Simulation summary

With r²SCAN, we obtain for the (11-20) face of trigonal Al2WO6 (P-31m) (thickness t = 7.2 Å) (remark: doubtful: the cell's symmetry or starting geometry may have kept it from a lower structure) a CBM depth below vacuum of 5.13 eV.
With LDA, we obtain for a 2D sheet of monoclinic SrPb2O2Cl2 (C2/m) (2-layer) a CBM depth below vacuum of 3.71 eV.